First-principles data

Formula & Space group & System & Method & Result \\
\hline
tetragonal TiHfSr$_2$O$_6$ & I4/m & - & PBE & net magnetic moment μ 0.00 μ_B/atom \\
triclinic Co$_3$P$_2$O$_{10}$H$_2$ & P$\bar{1}$ & element: Co & PBEsol+U+V (U and V by linear response) & largest magnetic moment on any atom calculated with PBEsol+U+V 2.59 μB \\
orthorhombic NiRb$_3$O$_3$ & Imm2 & - & r2SCAN & theoretical density 3.70 g/cm3; decomposition energy (negative if stable) 46 meV per atom; energy of cohesion 3.45 eV per atom \\
rutile ruthenium oxide & - & - & HSE06 & calculated E$_g$^dir 0.65 eV \\
trigonal ZrMnBr$_6$ & P$\bar{3}$1c & - & r2SCAN+U+rVV10 & cell volume per atom 30.0 Å^3/atom \\
HfFe2Si2 & I4/mmm & - & r2SCAN & theoretical density 8.21 g/cm3; energy of cohesion 5.50 eV per atom; Fermi-level density of states 0.255 per eV per atom \\
orthorhombic Fe$_4$NiS$_4$ & Cmcm & - & r2SCAN+rVV10 & largest local moment 2.87 μB; saturation magnetization 0.25 T; modulus of the electron spin polarization P(E$_F$) 19 %; min(E$_{non}$-FM) − E$_{FM}$ -143 meV per magnetic atom \\
Cs7TlI8 & Fm-3m & no spin & HSEsol & theoretical density 4.10 g/cm3 \\
tetragonal NiCs$_4$OF$_4$ & P4/nmm & - & r2SCAN+U & ΔH$_f$ -2.46 eV per atom \\
tetragonal HfScC$_2$ & P4/nmm & - & r2SCAN & theoretical density 8.15 g/cm3; decomposition energy (negative if stable) 144 meV per atom; energy of cohesion 7.10 eV per atom; Fermi-level density of states 0.45 per eV per atom \\
hexagonal Zr$_2$Mg$_3$Sb$_3$ & P6$_3$/mcm & - & PBE & net magnetic moment μ 0.00 μ_B/atom \\
tetragonal BiPb$_2$TlO$_4$ & P4/nmm & - & HSE06 & calculated E$_g$^dir 2.74 eV \\